At the HSE06 level, the (V_O–V_O) defect complex in wurtzite beryllium monoxide shows an E_bind (Fermi energy at mid-gap, > 0 is attractive) of 0.16 eV and an E_bind (neutral pair from neutral constituents, > 0 is attractive) of 0.16 eV.
At the r²SCAN level, the (010) surface of BaSi2O4(OH)2·2H2O (space group P21/c) (ending in H (out of O2H) over H, OH, O, H, SiOH, 2 O (out of O2H) and BaO, from the bulk band edges) shows an ionization energy of 6.85 eV.
At the r²SCAN level, the (11-21) facet of PrPdSn (space group P-62m) (terminated by 2 Pd over 2 Pr) shows a work function Φ of 3.34 eV.
At the r2SCAN with HSE06 band edges level, V_S in La5O2NS4 (space group C2/m) (site 4i at 0.34 0 0.76) (remark: further charges may be stable) shows a (1+/2+) level relative to the valence band maximum of 1.39 eV, a (1+/2+) level's depth below the conduction band minimum of 0.89 eV, a (0/1+) level relative to the valence band maximum of 2.19 eV and a donor ionization energy (0/1+) of 0.08 eV.
At the r²SCAN level, the (001) facet of TaRh2 (space group Pnma) (terminated by Rh over Ta) shows a change in distance of the outermost Rh atoms from the slab midplane on relaxation of -0.20 Å.
According to r²SCAN, the (001) facet of TbRh2B2C (space group I4/mmm) (terminated by B over 2 Rh and, on the other side, terminated by TbC over B) has a mean surface energy γ of 2.03 J m⁻² and an azimuthally averaged mean surface stress (tensile > 0) of 1.4 N/m.
At the HSE06 level, the (101) facet of Ba3CrO5 (space group I4/mcm) (terminated by a half-occupied layer of O over O and Ba, from the bulk band edges) shows an EA of 1.42 eV.
According to r²SCAN, a random solid solution of TixHf1−xCuSn (x = 0.75) (space group P63mc) has a mean separation between nearest-neighbor titanium atoms of 3.10 Å, a mean first-shell distance R for Ti–Hf pairs of 3.13 Å, a mean first-shell distance R for Ti–Cu pairs of 2.99 Å, a mean first-shell distance R for Ti–Sn pairs of 2.96 Å, a mean separation between nearest-neighbor hafnium atoms of 3.17 Å and a mean first-shell distance R for Hf–Cu pairs of 2.99 Å.